Simulation summary

## surface reaction TiBr<sub>3</sub>_ads → TiBr<sub>2</sub>_ads + Br_ads on TiN(100), N/Ti termination
RPBE//rev-vdW-DF2 results
remark: this method puts whole depositions too far uphill
reaction energy (each species adsorbed separately): 0.34 eV

## AlRu [Pm-3m], substitutional tungsten on the aluminum site (W<sub>Al</sub>), rich conditions defined by equilibrium with the elemental solids or by vacancy formation energies falling to zero, other intermetallic or compound phases disregarded
RPBE on r²SCAN geometries results
remark: not checked against measurements
solution energy (Ru-rich, W from bulk W): -0.95 eV
solution energy (Al-rich, W from bulk W): 0.31 eV

## W [Im-3m], freestanding 0.46 nm thick membrane with (111) surface orientation, made, thickness of 5 atomic planes
RPBE on rescaled r²SCAN geometries results
remark: not checked against measurements
excess energy over the bulk crystal (0 K): 1.464 eV/atom
excess energy per nominal surface area (0 K): 3.31 J/m²

## SiHF_ads on molybdenum (321)
RPBE//rev-vdW-DF2 results
remark: the same calculation in rev-vdW-DF2 missed its lab check
formation energy (against HF(g), SiH4(g) and H2(g)): -2.73 eV

## the reaction C2H5* → C2H4* + H* on Si-terminated CoSi2(111)
harmonic transition-state theory on RPBE//rev-vdW-DF2 results
remark: the barrier may be too low, as DFT didn't follow the whole path
log10 of the forward rate constant in s⁻¹ (200 °C): -2.0
log10 of the forward rate constant in s⁻¹ (300 °C): 0.5
log10 of the forward rate constant in s⁻¹ (400 °C): 2.2
log10 of the backward rate constant in s⁻¹ (300 °C, per site at unit coverages): 6.3

## Ca/Hf co-doped rocksalt GaN with 4.17% Ca and 4.17% Hf on the cation sites, relaxed lattice parameters and positions (zero stress), one Ga<sub>44</sub>Ca<sub>2</sub>Hf<sub>2</sub>N<sub>48</sub> SQS, no configurational averaging
DFT (LDA) results
remark: the same calculation in r2SCAN+rVV10 missed its lab check
energy relative to the wurtzite phase: 716.7 meV per formula unit

## transition state in the aqueous cleavage of the Al-O bond of AlF2(H2O)-OAl(OH)2(H2O) (a cluster model of Al2O3) by OH⁻, 3 further explicit waters, etchant at 1 mol/L, hydrolysis; at this point: Al-O breaks
ωB97M-V/SMD//B3LYP-D4 results
Al-O Wiberg bond order (bond to the leaving group): 0.13
intrinsic atomic orbital charge on the central Al: 1.56 e
intrinsic atomic orbital charge on the leaving O: -0.93 e

## wurtzite GaN [P63mc], Au on Ga's site
DFT-HSE06 results
distance from the Au atom to its nearest neighbour, N (charge -2): 2.13 Å
displacement of the Au atom from the lattice site (charge -2): 0.39 Å

## wurtzite GaN(0001) capacitor with short-circuited Al(111) electrodes, 8 cation planes thick, fcc Al strained to fit the film, single domain, planes counted from the interface that the polarization points away from
r²SCAN+rVV10 results
remark: not checked against measurements; an electrode reconstructed; an interface reacted
out-of-plane polar cation-anion offset in cation plane 1: 3.47 Å
out-of-plane polar cation-anion offset in cation plane 2: 0.64 Å
out-of-plane polar cation-anion offset in cation plane 3: 0.64 Å
out-of-plane polar cation-anion offset in cation plane 4: 0.64 Å
out-of-plane polar cation-anion offset in cation plane 5: 0.64 Å
out-of-plane polar cation-anion offset in cation plane 6: 0.64 Å

## the reaction MoF5* → MoF4* + F* on Si-terminated Mo5Si3(110)
harmonic transition-state theory on RPBE//rev-vdW-DF2 results
remark: it probably has a faster way to split
log10 of the forward rate constant in s⁻¹ (200 °C): 12.8
log10 of the forward rate constant in s⁻¹ (300 °C): 12.8
log10 of the forward rate constant in s⁻¹ (400 °C): 12.8
log10 of the backward rate constant in s⁻¹ (300 °C, per site at unit coverages): 8.9
log10 of the reaction probability per collision from the gas (300 °C): 0.0

## shorted capacitor of monoclinic (P21/c) ZrO2 (001) between Si-ended CoSi2(001) electrodes, 8 cation planes thick, clamped to the polar phase's lattice, twofold axis a along the polar phase's long axis, fluorite-type CoSi2 strained to fit the film, abrupt single-domain model
RPBE on r²SCAN+rVV10 geometries results
remark: not checked against measurements
energy relative to the same capacitor with a polar film: -75 meV per formula unit
part of the energy relative to the polar capacitor that comes from the two interfaces and the field: -0.04 J/m²

## amorphous indium gallium zinc oxide with an atomic ratio of In:Ga:Zn = 3:2:1, O atom (of a hydroxyl; neighbours In at 2.09 Å (which has 5 O), In at 2.19 Å (6 O); H at 0.985 Å; 0.98 Å from the defect) at interstitial H (charge +1; as a hydroxyl; nearest metals In at 2.5 Å, In at 2.7 Å, In at 2.7 Å, In at 2.9 Å and Ga at 2.9 Å)
HSE06 ΔSCF on r²SCAN geometries results
remark: a learned potential made the glass; without the cell's charged background, about 0.2 eV higher per unit of positive charge
core-level O 1s binding-energy shift (relative to its element's mean in the defect-free film): 1.28 eV

## quartz (SiO<sub>2</sub>) [P3<sub>2</sub>21], substitutional scandium on the silicon site (Sc<sub>Si</sub>), charge +1, spin 1, about C1 symmetry, nucleus: O with 1 Si at 1.66 Å, with the most spin
DFT-HSE06 results
remark: a lower, rearranged state exists
isotropic ¹⁷O hyperfine coupling a: -24.6 MHz
axial ¹⁷O hyperfine coupling b (A∥ = a + 2b): -67.0 MHz
quadrupole coupling eQVzz/h of ¹⁷O: -15.4 MHz
field-gradient asymmetry η: 0.51
net spin on the atom (in its Voronoi cell): 0.952 electrons
net s spin on the atom (in its PAW sphere): 0.013 electrons

## amorphous In-Zn mixed oxide with a molar In-to-Zn ratio of 1:1, O atom (neighbours Zn at 1.94 Å (which has 4 O), In at 2.09 Å (5 O), In at 2.24 Å (6 O), Zn at 2.27 Å (4 O); 1.68 Å from the defect) at an O vacancy (charge +2; the missing O was bonded to 1 In and 3 Zn; nearest metals Zn at 1.9 Å, In at 2.1 Å, Zn at 2.2 Å, Zn at 3.1 Å and Zn at 3.2 Å), 1 eV line broadening, absolute energy scale set by the measured peak of ZnO
r²SCAN with half a core hole results
remark: not checked against measurements; a learned potential made the glass
peak cross-section of the O K-edge absorption (1st of 3 peaks): 1.09 Mb
peak cross-section of the O K-edge absorption (2nd of 3 peaks): 0.78 Mb
peak cross-section of the O K-edge absorption (3rd of 3 peaks): 0.67 Mb

## gas-phase reaction Ir(allyl)(chd) + NH3 → Ir(NH2)(chd) + propene, chd: 1,3-cyclohexadiene
ωB97M-V//PBE0-D3(BJ) results
remark: not checked against measurements; the barrier from the reactants' complex may be much higher
activation enthalpy at 298 K (one step, from separated reactants): 72.3 kJ/mol
Gibbs energy of activation at 298 K and 1 bar (one step, from separated reactants): 118 kJ/mol
Gibbs energy of activation at 500 K and 1 bar (one step, from separated reactants): 150 kJ/mol
Gibbs energy of activation at 700 K and 1 bar (one step, from separated reactants): 181 kJ/mol

## As-terminated GaAs(001) capped with Al<sub>2</sub>O<sub>3</sub>, Al atom (bonded to 5 O at 1.74 to 2.08 Å; 5.2 Å into the amorphous Al2O3 from the interface) in a stack
HSE06 ΔSCF results
remark: atoms' shifts narrowly missed their lab check; one small model of the interface; the frozen core made Al's shifts 12% off in test molecules
core-level Al 2p binding-energy shift (relative to the mean line inside the amorphous Al2O3): 0.08 eV